Computed values

We ran DFT (r2SCAN) on silicon at the Σ13 (431)[-111] symmetric tilt boundary of body-centered cubic Mo (substitutional at the most open Mo site, one solute per 1.01 nm²) (remark: this method missed its lab check) and found that its segregation energy from a substitutional site in bulk Mo (negative if bound) is 0.11 eV.